Computed values

HSE06 run on AgGaSe2O8 [#12] finished: theoretical smallest direct gap = 3.341 eV
SCAN+rVV10 run on HfZrO4 (hafnium zirconate) [#65] finished: theoretical smallest direct gap = 4.115 eV